First-principles data

At the rev-vdW-DF2 level, outward hopping of Si atoms at the stepped (321) facet of Mo (1.8 Si atoms/nm², from its most stable site 2.15 to 4.3 Å deep to that on the surface) (remark: not checked against measurements; metastable, as a structure with a displaced host atom lies over 1 eV lower; a whole plane shifted sideways, so it may depend on the slab's size; a lower route may have been missed; the saddle leads to a state with a displaced host atom; not the effective barrier, as the route passes a lower minimum that would trap the atom) shows an ETS − EIS without zero-point energy of 0.06 eV. According to r2SCAN+rVV10 on rescaled rev-vdW-DF2 geometries, outward diffusion of N at the Si/Ti-terminated C54-TiSi2(131) surface (axes a < b < c, the most weakly bound atom of an adsorbed layer of 5.4 N atoms/nm² (4 per cell), with the others left on the surface, from its most stable site up to 2.15 Å deep to that on the surface) (remark: not checked against measurements; metastable, as a structure with a displaced host atom lies lower; a lower route may have been missed; not the effective barrier, as the route passes a lower minimum that would trap the atom) has an ETS − EIS without zero-point energy of 0.10 eV. According to r2SCAN+rVV10 on rescaled rev-vdW-DF2 geometries, outward F diffusion at the N-terminated (101̄1) surface of ε-TaN (the most weakly bound atom of an adsorbed layer of 4.8 F atoms/nm² (4 per cell), with the others left on the surface, from its most stable site up to 2.15 Å deep to that on the surface) (remark: not checked against measurements; metastable, as a structure with a displaced host atom lies lower; the saddle leads to a state with a displaced host atom; not the effective barrier, as the route passes a lower minimum that would trap the atom) has an ETS − EIS without zero-point energy of 0.96 eV. At the RPBE on rescaled rev-vdW-DF2 geometries level, migration of the F atom deeper into Cu at its (111) surface (the most weakly bound atom of an adsorbed layer of 5.9 F atoms/nm² (3 per cell), with the others left on the surface, from its most stable site up to 2.15 Å deep to that 2.15 to 4.3 Å deep) (remark: not checked against measurements; a host atom moved far off its site; metastable, as a structure with another adatom moved lies lower; the saddle leads to a state with a displaced host atom; not the effective barrier, as the route passes a lower minimum that would trap the atom) shows an ETS − EIS without zero-point energy of 0.42 eV. At the r2SCAN+rVV10 on rescaled rev-vdW-DF2 geometries level, C diffusion into the Ni/Si-terminated NiSi(111) surface (axes b < a < c, 1.3 C atoms/nm², from its most stable site up to 2.15 Å deep to that 2.15 to 4.3 Å deep) (remark: not checked against measurements; a host atom moved far off its site; not the effective barrier, as the route passes a lower minimum that would trap the atom) shows an ETS − EIS without zero-point energy of 1.34 eV. According to RPBE on rescaled rev-vdW-DF2 geometries, migration of the O atom deeper into Rh at its (111) surface (the most weakly bound atom of an adsorbed layer of 5.3 O atoms/nm² (3 per cell), with the others left on the surface, from its most stable site up to 2.15 Å deep to that 2.15 to 4.3 Å deep) (remark: not checked against measurements; not the effective barrier, as the route passes a lower minimum that would trap the atom) has an ETS − EIS without zero-point energy of 2.28 eV. At the RPBE on rescaled rev-vdW-DF2 geometries level, inward diffusion of S at the Sc-terminated ScSi(010) surface (axes c < a < b, 1.7 S atoms/nm², from its most stable site up to 2.15 Å deep to that 2.15 to 4.3 Å deep) (remark: not checked against measurements; run without spin, though it may be magnetic; metastable, as a structure with a displaced host atom lies over 1 eV lower; a whole plane shifted sideways, so it may depend on the slab's size; a lower route may have been missed; the saddle leads to a state with a displaced host atom; not the effective barrier, as the route passes a lower minimum that would trap the atom) shows an ETS − EIS without zero-point energy of 0.01 eV. At the r2SCAN+rVV10 on rescaled rev-vdW-DF2 geometries level, outward diffusion of Si at the Al-terminated Al3Ti(110) surface (1.4 Si atoms/nm², from its most stable site 2.15 to 5 Å deep to that up to 2.15 Å deep) (remark: not checked against measurements; metastable, as a structure with a displaced host atom lies over 1 eV lower; the saddle leads to a state with a displaced host atom; not the effective barrier, as the route passes a lower minimum that would trap the atom) shows an ETS − EIS without zero-point energy of 1.04 eV. At the rev-vdW-DF2 level, outward P diffusion at NbSi₂(101̄2) (Si-terminated) (1.0 P atoms/nm², from its most stable site 2.15 to 4.3 Å deep to that up to 2.15 Å deep) (remark: not checked against measurements; metastable, as a structure with a displaced host atom lies over 1 eV lower; the saddle leads to a state with a displaced host atom; not the effective barrier, as the route passes a lower minimum that would trap the atom) shows an ETS − EIS without zero-point energy of 0.02 eV. At the r2SCAN+rVV10 on rescaled rev-vdW-DF2 geometries level, outward diffusion of phosphorus at the Mo/Si-terminated tetragonal MoSi₂(110) surface (1.9 P atoms/nm², from its most stable site 2.15 to 4.3 Å deep to that on the surface) (remark: not checked against measurements; metastable, as a structure with a displaced host atom lies over 1 eV lower; a lower route may have been missed; the saddle leads to a state with a displaced host atom; not the effective barrier, as the route passes a lower minimum that would trap the atom) shows an ETS − EIS without zero-point energy of 0.06 eV. At the rev-vdW-DF2 level, outward F diffusion at TaSi₂(101̄2) (Si-terminated) (the most weakly bound atom of an adsorbed layer of 9.8 F atoms/nm² (10 per cell), with the others left on the surface, from its most stable site 2.15 to 4.3 Å deep to that up to 2.15 Å deep) (remark: not checked against measurements; the layer reconstructs the surface, and other reconstructions may be lower; metastable, as a structure with a displaced host atom lies lower; the saddle leads to a state with a displaced host atom; not the effective barrier, as the route passes a lower minimum that would trap the atom) shows an ETS − EIS without zero-point energy of 0.80 eV.